the gas-phase reaction BBr3(CO) → BBr3 + CO was studied in ωB97M-V//PBE0-D3(BJ) (remark: this method missed its lab check), where its bond dissociation energy at 298 K (as an enthalpy) equals 1.1 kJ/mol, its Gibbs energy change on reaction at 298 K and 1 bar equals -42 kJ/mol, its Gibbs energy change on reaction at 500 K and 1 bar equals -73 kJ/mol and its Gibbs energy change on reaction at 700 K and 1 bar equals -103 kJ/mol. Cl at the Σ5 (310)[001] symmetric tilt grain boundary in bcc Mo (1.27 solute atoms per nm²) was studied in PBEsol (remark: the same calculation in r2SCAN missed its lab check), where its minimum segregation energy over all sites, relative to the most stable bulk Mo site (negative if bound) equals -1.56 eV. Within r2SCAN ΔSCF on r2SCAN+rVV10 geometries, an Al atom (bonded to 2 C and Cl) of gaseous chlorodiethylaluminium (AlEt2Cl) (isolated molecule) (remark: its lab check passed, but lacked some of these elements; its calibration, in a metal, may not carry over) is found to have an Al 2p3/2 binding energy (referenced to the vacuum level, calibrated to one measured line) of 80.10 eV. Within r2SCAN+rVV10, the etch step *TiCl + HCl(g) → *TiCl-Cl + H (on 1 O) (HCl splitting its H-Cl bond) on (110)-oriented rutile TiO$_{2}$ whose chlorinated surface holds 2.6 terminal and 2.6 bridging Cl ligands per square nanometre (1.15 nm² cell) (remark: includes the strain of a crowded layer; sensitive to the slab's thickness; the saddle covers only a later part of the step) is found to have a Bader charge of the reacting Ti atom at the transition state of 2.33 e, a Bader charge of the reacting O atom at the transition state of -1.06 e, a Bader charge of the reacting Cl atom at the transition state of -0.43 e and a Bader charge of the reacting H atom at the transition state of 0.45 e. Within r2SCAN+rVV10, a free-standing (100) film of 9 cation layers cut from rock salt (Fm-3m) MgO (bare) (remark: not checked against measurements) is found to have a surface formation energy (mean of both faces) of 1.28 J/m^2, an energy relative to the bulk rock salt (Fm-3m) phase of 156.1 meV per cation and a magnitude of the vacuum-level offset between the two faces of 0.00 eV. Within harmonic transition-state theory on optB88-vdW//rev-vdW-DF2, the dissociation of cyclo[CH(SiCl$_{3}$)CHCHCHCH]* into cyclo[CH(SiCl$_{2}$)CHCHCHCH]* and Cl* on the Si-terminated PtSi(011) surface (axes b < a < c) (remark: the same calculation in rev-vdW-DF2 missed its lab check on barriers) is found to have a log10(k$_{f}$/s⁻¹) at 200 °C of 1.7, a log10(k$_{f}$/s⁻¹) at 300 °C of 3.7, a log10(k$_{f}$/s⁻¹) at 400 °C of 5.1, a base-10 logarithm of the per-site reverse rate constant in s⁻¹ at 300 °C and unit coverages of -4.5 and a log10 of the fraction of gas-phase collisions with the surface that lead to reaction at 300 °C of 0.0. The reaction N-H* + Hf(OtBu)4 → N-Hf(OtBu)3* + tBuOH (Hf(OtBu)4 = tetrakis(tert-butoxo)hafnium) at a full inhibitor layer of butanal (bound by butanal → C4H8O*; 0.9 per nm²) on a-Si$_{3}$N$_{4}$ with an areal density of 4.3 per nm² for NH$_{2}$ and 4.3 per nm² for NH (1.16 nm² cell, gas at 10 Pa) was studied in transition-state theory on ωB97M-V//r2SCAN+rVV10 (remark: not checked against measurements; its edge-sharing tetrahedra may be unusually reactive; one patch of a glass that a learned potential made; the separated products may be too high; the slab has a lower form; with estimated vibrations), where its lg(k$_{des}$/s⁻¹) for gaseous product desorption, T = 250 °C equals 12.1. Within rev-vdW-DF2, the reaction SiCH3* + H* → CH4* + Si* on Si-terminated C49-TiSi2(021) (axes a < c < b) (remark: not checked against measurements) is found to have a Δ$_{r}$E for separately adsorbed species of 0.56 eV. Within LAK on r2SCAN geometries, an In atom (neighbours O at 2.03, 2.12, 2.20, 2.22 and 2.25 Å; nearest metal Zn at 3.14 Å; 2.03 Å from the defect) at an O vacancy holding one H (charge 0; as H on metal; the missing O was bonded to 2 In, 1 Ga and 1 Zn; nearest metals In at 2.0 Å, In at 2.0 Å, In at 2.6 Å, In at 3.3 Å and Ga at 3.5 Å) in non-crystalline In–Ga–Zn oxide with [In]:[Ga]:[Zn] = 5:1:3 (remark: not checked against measurements; a learned potential made the glass; the structure isn't a minimum in HSE06; it may ionize in a larger cell; the isotropic part lacks core polarization; this form is never the stable one in HSE06) is found to have a Fermi contact term for ¹¹⁵In of 914 MHz, a ¹¹⁵In hyperfine coupling tensor principal component (smallest in magnitude) of 875 MHz, a ¹¹⁵In HFCC (intermediate-magnitude principal component) of 878 MHz and a principal value of A(¹¹⁵In) with the largest magnitude of 989 MHz. Within rev-vdW-DF2, the reaction SiCl* → Cl* + Si* on Si-terminated TiSi(210) (axes b < c < a) is found to have a TS Si···Cl distance (bond cleavage) of 2.63 angstrom, a magnitude of the imaginary vibrational wavenumber at the saddle point, slab kept rigid of 67 cm-1, a transition-state net Bader charge of the adsorbate of -0.71 e and a zero-point energy correction to the forward activation energy of -0.02 eV. Within ωB97M(2) with measured sublimation enthalpies and rev-vdW-DF2's formation energy of the solid, the reaction 3 Ir(CH2CHCH2)(CO)3(g) + 5 SiH3CH3(g) → Ir3Si5(s) + 3 CH3CHCH2(g) + 5/2 C2H4(g) + 9 CO(g) + 17/2 H2(g) (remark: the same calculation in ωB97M-V missed its lab check) is found to have a ΔH(298 K) of reaction of 2.95 eV. The initial uptake of bis(ethylcyclopentadienyl)ruthenium after the inhibitor butanethiol (100 Pa; a full layer wherever it stays) on wurtzite CoO(0001) with 5.7 bridging OH per nm² (a model of cobalt's native oxide) versus methylated amorphous SiO2 (a model of SiOCH), with 2.8 Si-CH3 and 1.4 OH per nm² (precursor at 10 Pa) was studied in transition-state theory on rev-vdW-DF2//r2SCAN+rVV10 (no better than guessing on published processes) (remark: this method missed its lab check on sticking probabilities; first steps on ideal surfaces, not a film's selectivity; one patch of a glass that a learned potential made; the slab may have a lower form; this approach missed its lab check on selectivity; this method nearly closes the oxide's gap; uptake on SiOCH may be too high; uptake on oxidised Co may be too low), where its log10 of the uptake rate on oxidised Co over that on SiOCH at 250 °C equals -48.0 and its log10 of the uptake rate on oxidised Co over that on SiOCH at 350 °C equals -41.0. Ga-site Mn (Mn$_\text{Ga}$) in monoclinic InGaZnO$_{4}$ (P2/m) (Ga and Zn ordered in rows, charge 0, spin 2, about Cs symmetry, nucleus: Ga with 5 O at 1.87 to 2.18 Å, 3.33 Å from the atom with the most spin, mean of 2 alike) was studied in DD-PBE0 on HSE06 geometries, where its ⁶⁹Ga quadrupolar coupling constant C$_{Q}$ equals 12.0 MHz and its N↑ − N↓ in the atom's Voronoi cell equals 0.005 electrons. orthorhombic Li$_{2}$In (Cmcm) (r2SCAN structure, axes c < a < b) was studied in r2SCAN + Boltzmann transport with a constant relaxation time (remark: this method missed its lab check on Hall coefficients for a constant mean free path), where its ordinary Hall coefficient for B ∥ a and ω$_{cτ}$ ≪ 1 at 295 K (R$_{H}$ < 0 for electrons) equals 1.61 ×10⁻¹⁰ m³/C, its ordinary R$_{H}$ (B ∥ b, B → 0, 295 K) equals 0.565 ×10⁻¹⁰ m³/C, its ordinary Hall resistivity per unit field ρ$_{H}$/B at 295 K for weak B along c (negative for electron-like conduction) equals 1.80 ×10⁻¹⁰ m³/C and its orientation-averaged normal Hall coefficient at 295 K (low field, negative for n-type conduction) equals 1.32 ×10⁻¹⁰ m³/C. interstitial O near the interface of amorphous Al2O3 on bixbyite In2O3(001) (1.9 Å into the amorphous Al2O3 from interface 2, bonded to 2 Al + 1 In at charge +2, bonded to 4 Al at charge -2) was studied in HSE06 (remark: one site in one model; a metastable level; the glass itself may hold the carrier; the defect moves or rebonds away from this site; its depth differs with its charge; this method missed its lab check; includes rebonding), where its mass-weighted distortion ΔQ (0/-1) equals 18.1 amu^½ Å. Within r²SCAN, tetragonal (P42/nmc) ZrO2 with Mg on 6.25% of the cation sites and compensating vacancies on 3.12% of the O sites (stress-free, one quasi-random Zr30Mg2O62 cell) (remark: the same calculation in r2SCAN+rVV10 missed its lab check) is found to have a relative energy (polar Pca2_1 phase = 0) of -9.1 meV per formula unit. an intermediate of the gas-phase ligand exchange MoO2I2 + BH3 → MoH(O)2I + BH2I (singlet, whose only reacting bonds are the old Mo-I and the new Mo-H, off the path) was studied in ωB97X-D3(BJ), where its distance between the Mo and I atoms whose bond is broken in the reaction equals 2.62 angstrom, its MBO of the Mo–I bond that breaks in the reaction equals 1.15, its distance between the B and H atoms whose bond is broken in the reaction equals 4.35 angstrom, its MBO of the B–H bond that breaks in the reaction equals 0.00, its distance between the Mo and H atoms that become bonded in the reaction equals 1.66 angstrom and its Mayer bond order of the Mo–H bond formed in the reaction equals 0.88. Within r2SCAN+rVV10//rev-vdW-DF2, Mo(OH)Cl$_{4}$(a) + H(a) → MoCl$_{4}$(a) + H$_{2}$O(a) on tetragonal MoSi$_{2}$(112) (Si-terminated) (remark: this method puts whole depositions too far uphill) is found to have a Δ$_{r}$E for separately adsorbed species of 1.20 eV. Within HSE06 on r2SCAN geometries, an O atom (bonded to 1 Ga and 2 Zn; 3.39 Å from the defect) at an O vacancy (charge +2; the missing O was bonded to 2 Ga and 1 Zn; nearest metals Zn at 2.7 Å, Ga at 2.7 Å, Ga at 3.1 Å, Zn at 3.7 Å and Ga at 3.8 Å) in amorphous gallium-zinc oxide (1:1 Ga:Zn) (remark: such values missed their lab check; a learned potential made the glass) is found to have a ¹⁷O quadrupole coupling constant (C_Q) of 4.32 MHz. Within r2SCAN ΔSCF on r2SCAN+rVV10 geometries, a surface Si atom (bonded to 3 C, and to C of the adsorbate; level with the adsorbate-free surface's top heavy atom) beside reacted CF2 (turned into CHF2 (with H from the slab, on Si)) on 4H-SiC(0001) slab with one H atom bonded to each top-layer Si atom (coverage 1.02 per nm²) (remark: other products may be lower) is found to have a Si 2p3/2 core ionization energy (relative to the vacuum level of the surface with no adsorbate, calibrated using one experimental peak) of 105.67 eV, a Si 2p3/2 relative binding energy (substrate line set to zero) of 0.04 eV, an initial-state contribution to the Si 2p3/2 core-level shift relative to the substrate peak of -0.14 eV and a final-state term of ΔE$_{B}$(Si 2p3/2) relative to the substrate peak of 0.18 eV. The reaction O-H* + RuO4 → O-RuO3(OH)* at a full inhibitor layer of butylphosphonic acid (bound by BuPO3H2 + OH* → PC4H10O3* + H2O; 3.4 per nm²), less one molecule per cell, on amorphous SiO$_{2}$ with 4.1 OH/nm² (1.45 nm² cell, gas at 10 Pa) was studied in transition-state theory on rev-vdW-DF2//r2SCAN+rVV10 (remark: not checked against measurements; an unconfirmed saddle; one patch of a glass that a learned potential made; the product can fall back, so it assumes a further step that takes 1 s; the slab has a lower form; with estimated vibrations), where its log10 of the site-normalised net rate (s⁻¹) at 150 °C, parallel reactions not considered equals -22.3, its log10 of the site-normalised net rate (s⁻¹) at 250 °C, parallel reactions not considered equals -20.4 and its log10 of the site-normalised net rate (s⁻¹) at 350 °C, parallel reactions not considered equals -19.0. Si nitride Si-N bond cleavage by F⁻ (Si(OH)$_{3}$-NH$_{2}$ cluster, water as solvent) (2 further explicit waters, etchant at 1 mol/L, associative path) was studied in PBE0-D3(BJ)/SMD//B3LYP-D4 (remark: this method missed its lab check), where its reactant-complex free energy at 25 °C, referenced to the free reactants equals -0.6 kJ/mol, its activation free energy from the separated reactants to the first transition state (Si–F bond formation) at 25 °C equals 37.8 kJ/mol, its relative free energy ΔG of the adduct IM1 at 25 °C (separated reactants taken as zero) equals 20.6 kJ/mol, its Gibbs energy ΔG of transition state 2 (transfer of hydrogen) relative to the infinitely separated reactants at 25 °C equals 30.0 kJ/mol, its ΔG of the second intermediate vs. separated reactants (adduct, 25 °C) equals 19.9 kJ/mol and its G$_{rel}$ of the 3rd intermediate (adduct, T = 25 °C, zero at isolated reactants) equals 8.0 kJ/mol. a two-Si-backed N dangling-bond trap near Si$_{3}$N$_{4}$ on polar-face GaN (1.8 Å into the amorphous Si3N4 from interface 2, the N face, (000-1), of GaN against Si3N4, total charge 0, reaction: among the atoms of N• + H2, a step that breaks N-H and N-H and forms N-H) was studied in r²SCAN (remark: one path at one site in one model; a more direct path may be much lower; more than one step, with one saddle converged; the products have a lower arrangement; not checked against measurements), where its reverse reaction barrier equals 0.12 eV. The Ti–H complex (Ti$_\text{Hf}$–H$_\text{i}$) in monoclinic HfO$_{2}$ (P2$_{1}$/c) (charge +1, atom: Hf with 7 O at 2.06 to 2.21 Å and 1 H at 2.46 Å, 2.5 Å from the defect) was studied in r2SCAN ΔSCF (remark: such values missed their lab check, which had only other elements; the frozen core may make Hf's shifts 10 to 20% too large), where its ΔE$_{B}$(Hf 4f) relative to the perfect crystal equals 0.41 eV, its initial-state component of the hafnium 4f XPS chemical shift, referenced to the defect-free host equals 0.41 eV and its final-state term of the Hf 4f CLS (referenced to the defect-free bulk) equals 0.00 eV.